{"compound": "monoclinic HfO2", "space_group": "P21/c", "system": "P on O's site, on the O site with 3 Hf neighbours at a mean 2.08 Å, net spin 0 μB at charge +3 and 1 μB at charge +2, in a metastable form at charge +3", "method": "DD-r2SCAN", "remark": "it has rearranged away from the named sites; one charge is never the lowest (negative U)", "mass-weighted displacement ΔQ between the charge states (+3/+2) [amu^½ Å]": 5.43, "largest displacement of an atom between the charge states (+3/+2) [Å]": 0.63}
{"compound": "beta-trisilicon tetranitride", "system": "native silicon interstitial (Si(i)), net magnetization 1 μB (q = +3), 0 μB (q = +2), metastable geometry for q = +2", "method": "r²SCAN", "remark": "one charge would lose its carrier to a band", "mass-weighted displacement ΔQ between the charge states (+3/+2) [amu^½ Å]": 1.90, "largest displacement of an atom between the charge states (+3/+2) [Å]": 0.27}